crystal  system  functional  minimum interatomic distance between O of the adsorbed molecule and Ti of the substrate surface [Å]  vertical position of the precursor's Mo atom relative to the topmost non-hydrogen atom of the unperturbed layer, positive above [Å]  Q_Bader(adsorbate) [e]
clean (100)-oriented TiN surface  tricarbonyl(cycloheptatriene)molybdenum adsorbed on a full inhibitor layer of trimethoxy(propyl)silane (bound by Si(nPr)(OMe)3 → SiC5H13O2* + CH3O*; 1.7 per nm²), less one molecule per cell,, in-plane cell area 1.78 nm²  r2SCAN+rVV10  2.18  -0.8  -1.50